Calculated properties

formula, space group, functional, magnetization M [μB per atom]
marcasite-type OsP2, Pnnm, HSE, 0.0
InLu, P4/mmm, r²SCAN, 0.0
Ni₄LuAs₂, P4₂/mnm, r²SCAN, 0.0
C15 Ru₂La, Fd-3m, GGA-PBEsol, 0.0